compound & symmetry & case & functional & result \\
\hline
SnCdSe₂ & No. 59 & - & rVV10 & mean density of states in a window of roughly ±0.2 eV centred on E_F 0.029 states/eV per atom \\
Lu₂Sc₄TaO₁₂ & No. 1 & - & r2SCAN meta-GGA & ρ 6.663 g/cm^3; mean nearest-neighbour (NN) spacing 2.042 Å; lattice parameter a 6.129 Å; lattice constant b 6.145 Å; c-axis length 6.232 Å; mean nearest-neighbour (NN) distance of scandium for a coordination number of 6 2.141 Å \\
Al₅P₄Sb & No. 160 & -0.5% biaxial strain in the (0001) plane & HSEsol & computed direct band gap 1.370 eV \\
BeCd₂ZnTe₄ & No. 160 & - & PBE0+SOC & min. optical phonon freq. at Γ (imag. as negative) 28.36 1/cm \\